First-principles data

We ran DFT (PBEsol) on trigonal InAl3P3Sb (space group #156) and found that its hole eff. mass (directional harmonic avg.) is 0.270 m_0, its polycrystalline shear modulus in the Voigt-Reuss-Hill approximation is 35.14 GPa, its modulus of elasticity (Hill average) is 90.41 GPa, its elastic stiffness c11 is 121.4 GPa and its elastic stiffness c12 is 48.77 GPa. We ran rMGGAC on tetragonal AgIn2PS2 (space group #119) and found that its hole eff. mass (directional harmonic avg.) is 0.424 m_0.